[SevenNet-0 (machine-learned potential)] AuSi2 (I4/mmm) (remark: doubtful: it relaxed to a cell whose proportions differ from the given one's by over 8%): E_form = 0.35 eV atom⁻¹
[PET-OMat-S (machine-learned potential)] NiPdPt2Sc4 (R-3m): E_form = -0.97 eV atom⁻¹
[DFT-r2SCAN] AcBi2KLi2 (P-3m1): E_form = -0.87 eV atom⁻¹
[SCAN] Ti2Co2In (P4/mbm) (remark: doubtful: it includes the strain energy of another functional's geometry): E_form = -0.34 eV atom⁻¹